Simulation summary

The etch reaction AlF3(s) + 3 HCl(g) → AlCl3(g) + 3 HF(g) of bulk crystalline AlF₃ in R-3c was studied in HSE06-D3(BJ)//r2SCAN+rVV10 (remark: only r2SCAN+rVV10 has a lab check's verdict), where its overall reaction energy per atom removed equals 3.60 eV.
Within r2SCAN+rVV10, the reaction Al* + 3 Hacnac(g) → Al vacancy holding 3 H + Al(acnac)3(g) (acnac = 4-iminopent-2-en-2-olate) at a top Al atom (originally bonded to 3 O) on bare amorphous Al2O3 (1.11 nm² cell) (remark: this method missed its lab check on which materials etch; one patch of a glass that a learned potential made) is found to have an overall reaction energy per atom removed of -3.17 eV.
Within ωB97M-V//r2SCAN+rVV10, the reaction Zr* + 4 F* + 2 HCl(g) → ZrF2Cl2(g) + 2 HF(g) at the added Zr atom (originally bonded to 6 F) on β-ZrF₄(100) with one extra ZrF₄ unit (cell area 1.54 nm²) (remark: r2SCAN+rVV10 missed its lab check on which materials etch) is found to have an overall reaction energy per atom removed of 2.48 eV.